Formula, Space group, Case, Method, Result
CoNi3Ge2Si2, Pm, "-2.25% biaxial strain in the (001) plane, other dimensions held", DFT (PBE), DOS within ~0.2 eV of EF 0.292 states/eV per atom; E_strain 16.33 meV/atom; mean in-plane stress σ∥ (positive = tensile) -9.478 GPa
HgZnS2, P3m1, -, Stillinger-Weber (force field), elastic constant C44 22.91 GPa; Poisson's ratio (Voigt–Reuss–Hill average) 0.354; longitudinal acoustic velocity (polycrystalline average) 4.498 km s⁻¹; shear sound speed (polycrystalline) 2.139 km s⁻¹; ΘD (elastic) 254.4 K